[DD-r2SCAN] zinc-blende InP (F-43m), Cu on In's site, net spin 1 μB at charge -1 and 0 μB at charge -2 (remark: such barriers missed their lab check, and real ones can be far lower): height of the crossing point above the initial-state minimum in the configuration coordinate diagram, electron capture at q = -1 = 0.71 eV, Marcus activation energy for electron capture by the defect in charge state -1 = 0.80 eV, activation barrier for capture of a hole at charge -2, Marcus model = 0.84 eV
[harmonic transition-state theory on optB88-vdW//rev-vdW-DF2] the reaction Si2H6* → SiH3SiH2* + H* on Si-terminated NbSi2(10-12) precovered with 3.9 N(CH3)2 per nm², 1.53 nm² cell (remark: the same calculation in rev-vdW-DF2 missed its lab check on clean surfaces' barriers; the layer rearranges into a higher form than its reference, and a lower one may exist): log10 of the reactive sticking coefficient at 300 °C, neglecting site blocking by the layer = -2.0
[r2SCAN on r2SCAN+rVV10 geometries] ZrSiO₄ glass, one Kr atom, deepest energy well in a single cell, centered 2.75 Å from the closest atom of the undisturbed matrix, with a closest contact of 2.93 Å between Kr and O (remark: not checked against measurements; a learned potential made the glass): solution energy (relative to the free gas, negative if bound) = 0.30 eV
[PBEsol] orthorhombic antipolar HfO₂ (space group No. 61, Pbca) containing strontium on 6.25% and tantalum on 12.5% of its cation sites, fully relaxed, single Hf₂₆Ta₄Sr₂O₆₄ SQS (remark: not checked against measurements): smallest pseudocubic lattice constant = 5.009 Å, length of the middle pseudocubic axis = 5.065 Å, longest pseudocubic lattice constant = 5.234 Å
[HSE06] N on O's site near the interface of SiO2 on the polar faces of 4H-SiC, 0.9 Å into the amorphous SiO2 from interface 1, the Si face, (0001), of 4H-SiC against SiO2, at a site bonded to 2 Si (remark: one site in one model; its rebonding leaves an atom further out short of a bond; this method missed its lab check): a_iso (14N, atom with the most spin, q = +2) = 22.5 MHz
[r2SCAN on PBEsol geometries] amorphous phase of Ti₆₀C₁₅N₂₅, rapidly cooled from the liquid state (remark: some light atoms bonded to each other; not fully relaxed; a learned potential made the glass): DOS at E_F = 0.53 states/(eV atom)
[r2SCAN on HSE06 geometries] 4H-silicon carbide, (Cᵢ + C_Si) complex, 4H polytype, charge +1, spin 1/2, on the quasi-cubic site of Si, about Cs symmetry, nucleus: C with 3 C at 1.40 to 1.47 Å, part of the defect, 1.4 Å from the atom with the most spin: Voronoi atomic spin population ρ = -0.008 electrons
[HISS + one-dimensional multiphonon theory with HSE06 coupling] 3C-gallium phosphide, Ta_Ga, spin-polarized, total moment 2 μB at charge state 0 and 1 μB at charge state -1 (remark: the spin is unsure; one charge would lose its carrier to a band; such values missed their lab check badly, and real capture can be far faster): electron-capture cross section of the 0 charge state at 300 K, direct multiphonon process = 4.1e-16 cm²
[RPBE at r2SCAN's lattice] periclase (magnesium oxide), (Sc_Mg + B_Mg) complex, defect charge +2, Cs point symmetry: mean separation of the defect's boron atom from 3 neighbouring oxygen atoms = 1.417 Å
[detailed balance with unit sticking on rev-vdW-DF2] CH₃CH₂CH₂CH₃ adsorbed on CoSi₂(110) exposing both Co and Si atoms (remark: this method missed its lab check on binding energies): common logarithm of the desorption rate coefficient k_des in s⁻¹ at 200 °C = 11.3, common logarithm of the desorption rate coefficient k_des in s⁻¹ at 300 °C = 12.0, common logarithm of the desorption rate coefficient k_des in s⁻¹ at 400 °C = 12.4
[r2SCAN] In-Ga-Zn oxide (amorphous, 1:4:1 metal atomic ratio), O atom (bonded to 2 In and 1 Ga; 2.93 Å from the defect) at an O vacancy (charge 0; the missing O was bonded to 2 Ga and 1 Zn; nearest metals Ga at 1.6 Å, Zn at 1.7 Å, Ga at 2.2 Å, Ga at 2.6 Å and In at 3.3 Å) (remark: such values missed their lab check; a learned potential made the glass): ¹⁷O NMR quadrupolar coupling parameter C_Q = 6.07 MHz, quadrupolar asymmetry = 0.12
[r2SCAN on HSE06 geometries] c-silicon, (Pt_Si + In_Si) complex, Q = 0, S = 1/2, point group ~Cs: summed spin population Σρ(In) = 0.01 electrons, summed spin population Σρ(Pt) = 0.18 electrons, summed spin population Σρ(Si) = 0.81 electrons
[PBEsol on r2SCAN+rVV10 geometries] Pca2_1 HfO₂ (011) slab in vacuum (8 cation layers), c as the polar axis, unpassivated (remark: not checked against measurements; includes the effect of the field from its faces' net charge; it may have no barrier to the lower form; only metastable): surface excess energy per unit area relative to the parent crystal, averaged over both sides = 1.753 J/m², energy measured from that of the bulk P21/c monoclinic structure = 568.0 meV per cation
[HSE06] wurtzite GaN co-doped with Be (25% of cation sites) and Ge (25% of cation sites), fully relaxed, single Ga₂₄Be₁₂Ge₁₂N₄₈ SQS (remark: this method missed its lab check): computed energy gap (counting any defect levels) = 3.25 eV
[HSE06] zinc blende gallium arsenide (F-43m), Irᵢ, charge +2, spin 1/2, about Cs symmetry, nucleus: As with 4 Ga at 2.45 to 2.46 Å, 6.16 Å from the atom with the most spin, mean of 2 alike (remark: the isotropic part lacks core polarization; in a test radical the isotropic part was over 25% off the all-electron value): arsenic-75 hyperfine tensor eigenvalue with the smallest absolute value = 32.2 MHz, intermediate-magnitude principal value of the ⁷⁵As hyperfine tensor = 33.1 MHz, largest-magnitude principal value of the ⁷⁵As hyperfine tensor = 50.7 MHz
[HSE06 ΔSCF on r2SCAN+rVV10 geometries] a-Al₂O₃ with OH coverage of 7.2 nm⁻², C atom (bonded to 3 H and C; 5.2 Å above the adsorbate-free surface's top heavy atom; one of 3 alike) of intact adsorbed Hf(NEtMe)4, adsorbed at an areal density of 0.45/nm² (remark: not checked against measurements; one small patch, and a learned potential made the glass; the surface is metastable, as it has a lower form; at best metastable, as a reacted form is lower): C 1s core-level shift (CLS) relative to the C atom with 3 H and one C as nearest neighbors in the free Hf(NEtMe)4 molecule = 0.01 eV